crystal & symmetry & functional & remark & result \\
\hline
ordered AuInSe0.5S1.5 & C2 & r2SCAN+rVV10 & - & density 6.73 g/cm³ \\
RhNdH6 & R-3m & r2SCAN meta-GGA & - & volume 8.8 Å³ per atom \\
CsAgZrSeS2 & P21/m & r2SCAN+rVV10 & - & hole mass (along b) 0.35 m_e; hole mass (along [101]) 1.0 m_e; hole mass (at 9° from [10−1]) 42 m_e \\
Cu2CaP4 & Fddd & r2SCAN meta-GGA & - & interband ε2 (3 eV) 16; interband ε2 (5 eV) 8.5 \\
Au4PtMg & C2/c & r2SCAN meta-GGA & - & plasma frequency 6.10 eV; rms Fermi velocity 8.40 ×10⁵ m/s; resistivity times mean free path 11.7 ×10⁻¹⁶ Ω m²; lowest plasma frequency 5.59 eV; highest plasma frequency 6.40 eV; resistivity times mean free path along best axis 10.4 ×10⁻¹⁶ Ω m² \\
RuTl3Br7 & P1 & r2SCAN+rVV10 & - & volume 29.9 Å³ per atom \\
C17H14Cl2O4 & P-1 & r2SCAN+rVV10 & - & energy above hull 235 meV/atom; cohesive energy 5.04 eV/atom; density 1.54 g/cm³ \\
Pt2IrCo & R3m & r2SCAN meta-GGA & - & log moment slope with log volume 1.17; hydrostatic bulk modulus 267 GPa \\
Pt2Pd7Sr3 & R-3m & r2SCAN meta-GGA & - & interband ε2 (0.5 eV) 41; interband ε2 (0.75 eV) 38; interband ε2 (1 eV) 41; interband ε2 (1.25 eV) 40; interband ε2 (1.5 eV) 26; interband ε2 (2 eV) 21 \\
Ga3Pt4MnCa2 & P-4m2 & r2SCAN meta-GGA & - & sizes of spin moments (with spin-orbit coupling, Mn) 3.96 μB \\
Sn2Hg3Rb2S8 & P21/c & r2SCAN+rVV10 & - & elastic constant (C46) 1.2 GPa \\
ZrPd2O6 & P-31m & r2SCAN meta-GGA & - & bulk over shear modulus 2.33; longitudinal sound speed 7.22 km/s; transverse sound speed 3.77 km/s; mean sound speed 4.22 km/s; Debye temperature 560 K; minimum lattice thermal conductivity 1.6 W/(m K) \\
ZnRu2YLa & Imm2 & r2SCAN meta-GGA & - & electrons per atom (filled shells, La 5d) 2.4; band centre from the Fermi level (filled shells, La 5d) -2.24 eV; electrons per atom (filled shells, La 4f) 0.2; band centre from the Fermi level (filled shells, La 4f) -1.45 eV; electrons per atom (filled shells, Y 4d) 2.0; band centre from the Fermi level (filled shells, Y 4d) -2.07 eV \\
RuReTa3 & P4/mmm & r2SCAN meta-GGA & - & nearest neighbours (Ta–Re) 2.73 Å; nearest neighbours (Ta–Ru) 2.74 Å; nearest neighbours (Ta–Ta) 2.84 Å \\
La8As4P3S & R-3m & r2SCAN+rVV10 & - & states at the Fermi level 0.18 per eV per atom \\
Zr5Si3S & P63/mcm & r2SCAN meta-GGA & - & interband ε2 (0.5 eV) 52; interband ε2 (0.75 eV) 47; interband ε2 (1 eV) 31; interband ε2 (1.25 eV) 26; interband ε2 (1.5 eV) 21; interband ε2 (2 eV) 20 \\
LiEu4(CN2)3I3 & P63/mmc & r2SCAN meta-GGA & - & other spins edge below the valence band top 2.91 eV; other spins edge above the conduction band bottom 0.61 eV \\
SnMnMgLaO6 & Pc & HSE06 hybrid DFT & - & sizes of the largest moments within atomic spheres (Mn) 3.28 μB \\
LaTiIr2Al & I-4m2 & r2SCAN meta-GGA & - & electrons per atom (filled shells, La 5d) 2.1; band centre from the Fermi level (filled shells, La 5d) -2.86 eV; electrons per atom (filled shells, La 4f) 0.2; band centre from the Fermi level (filled shells, La 4f) -2.32 eV; electrons per atom (filled shells, Ti 3d) 2.8; band centre from the Fermi level (filled shells, Ti 3d) -2.44 eV \\
Al8Co2Sm & Pbam & r2SCAN meta-GGA & - & elastic constant (C44) 91.9 GPa; elastic constant (C55) 86.1 GPa; elastic constant (C66) 74.6 GPa \\
ScY2Li3Te6 & C2/m & r2SCAN+rVV10 & - & electrons per atom (filled shells, Y 4d) 1.9; electrons per atom (filled shells, Sc 3d) 1.6; band centre from the valence band top (filled shells, Sc 3d) -2.11 eV; electrons per atom (filled shells, Te 5s) 1.7; band centre from the valence band top (filled shells, Te 5s) -10.52 eV; electrons per atom (filled shells, Te 5p) 4.8 \\
SmRbTe2 & R-3m & HSE06 hybrid DFT & 4f levels left out & theoretical band gap 1.90 eV \\
BaMgPt & P4/nmm & r2SCAN meta-GGA & - & states at Fermi level with spin-orbit coupling 0.27 per eV per atom \\
SnAlZr4N2 & P-6m2 & r2SCAN meta-GGA & - & states at the Fermi level per eV per atom of its element (Zr 4d) 0.59; states at the Fermi level per eV per atom of its element (Al 3p) 0.17; states at the Fermi level per eV per atom of its element (Sn 5s) 0.015; states at the Fermi level per eV per atom of its element (Sn 5p) 0.18; states at the Fermi level per eV per atom of its element (N 2p) 0.067 \\
Ag5Cu & C2/m & r2SCAN meta-GGA & - & mean interband ε2 from 800 to 2500 nm 3.7 \\
UCe2Tl3Se6 & C2/m & r2SCAN+rVV10 & - & energy above hull 4 meV/atom; cohesive energy 4.61 eV/atom; density 7.23 g/cm³; formation energy with spin-orbit coupling -1.403 eV/atom \\
Pu3TeBr7 & P3m1 & HSE06 hybrid DFT & - & theoretical least direct gap 2.70 eV \\
Al3Au6Ca2 & R-3c & r2SCAN meta-GGA & - & mean Bader charge (Ca) 1.49 e; mean Bader charge (Au) -1.37 e; mean Bader charge (Al) 1.74 e \\
Bi3YS6 & P21/m & HSE06 hybrid DFT & - & theoretical band gap 1.79 eV \\
VPaO4F & C2/m & r2SCAN meta-GGA & - & theoretical band gap 0.55 eV \\
KHSiO3 & Cmce & r2SCAN with spin–orbit coupling & - & r2SCAN gap with the coupling 5.53 eV \\
C12H8BrFO & Cc & r2SCAN meta-GGA & - & r2SCAN gap without the coupling 3.49 eV \\